Simulation summary

RPBE//r2SCAN+rVV10 run on Ge(100)-(2×1):H (one H on each dimer atom) with 4.7 H per nm² replaced by F, reaction H(surface) + 1/2 F2(g) → F(surface) + 1/2 H2(g), 1.28 nm² cell (remark: r2SCAN+rVV10 missed its lab check on metals) finished: ΔE_r averaged over coverage from 0 to this value = -2.93 eV